Computed values

| formula | symmetry | system | method | density of states within about 0.4 eV of the Fermi energy [states/eV per atom] |
|---|---|---|---|---|
| Zr₄GaPN₂ | P-6m2, #187 | neutral Pᵢ, 32-atom cell | GGA-PBEsol | 0.327 |